HfN (P63/mmc)
functional: r2SCAN
density: 13.75 g/cm³
cohesive energy: 7.49 eV/atom
states at Fermi level: 0.099 per eV per atom
expt.: HfN (NaCl type, Fm-3m): density = 13.936 g/cm³ (powder, 302 K, X-ray diffraction), cohesive energy = 7.99 eV per atom